Simulation summary

cubic BaBiHgRb in #216 was studied in GGA-PBEsol, where its single-crystal elastic constant C44 equals 16.95 GPa, its Voigt-Reuss-Hill Poisson ratio ν_VRH equals 0.246, its longitudinal wave velocity of the polycrystalline aggregate equals 2.424 km s⁻¹, its transverse wave speed c_T in a polycrystalline solid equals 1.407 km s⁻¹ and its Debye temperature (elastic) equals 139.4 K.

hexagonal LuZn₂ in #191 was studied in WC, where its near-Fermi-level density of states (DOS, window half-width ≈ 0.2 eV) equals 0.580 states/eV per atom and its mean carrier speed at the Fermi energy equals 5.989 10⁵ m/s.

NaCrSe2 in P-3m1 was studied in RPA@r2SCAN (remark: doubtful: it includes the strain energy of another functional's geometry), where its heat of formation equals -1.05 eV atom⁻¹.

Within rVV10, triclinic C₄H₈N₁₀O₈ in #2 (-0.8% equibiaxial strain in (010)) (remark: doubtful) is found to have a conduction-band effective mass of 4.48 m0.

Within GGA-PBEsol, MgPd5Sn in P4/mmm is found to have a reflectivity R(λ = 589 nm) of 62.20 %, a refractive index n (λ = 589 nm) of 2.796, a 589 nm extinction coefficient of 3.896, a refractive index n (λ = 193 nm) of 1.120, a 193 nm extinction coefficient of 1.528 and a wavenumber of the lowest-lying optical phonon at the Brillouin zone centre (negative if imaginary) of 90.23 cm-1.

tetragonal N₂SrZr in #122 was studied in OFR2, where its computed direct band gap equals 2.572 eV.

NiPtCu3 in Imm2 was studied in r2SCAN+rVV10 (remark: doubtful: it includes the strain energy of another functional's geometry), where its heat of formation equals -0.04 eV atom⁻¹.

trigonal Cl₆CsInV in #149 (90° spin spiral) was studied in LDA, where its net magnetization equals 0.00 μB per atom.

Within PET-MAD-S 1.6 (machine-learned potential), orthorhombic In₄NP₂Sb in #25 is found to have a Debye temperature (elastic) of 255.5 K.

Cs2FeSe2O6 in R-3m was studied in LDA (remark: doubtful: it includes the strain energy of another functional's geometry), where its heat of formation equals -1.44 eV atom⁻¹.

monoclinic C₄H₁₀Cl₂N₁₀Zn in #15 (+2.4% equibiaxial strain in (001)) was studied in PET-MAD-S 1.6+D3(BJ) (machine-learned potential), where its strain energy E_s equals 0.861 meV per atom and its average in-plane stress (tensile positive) equals 0.499 GPa.

Within HSE, tetragonal F₂Fe in #139 (remark: doubtful) is found to have a computed E_g of 3.77 eV.